Q: What does vdW-DF-C09 give for 2H-WSe2 ((0001) plane strained biaxially by +1.2%)?
A: The energy relative to the unstrained cell is 3.963 meV/atom and the mean in-plane stress, positive in tension is 2.615 GPa.

Task: estimate the r2SCAN result for a freestanding sheet of HfSe2.
Answer: electron affinity 4.90 eV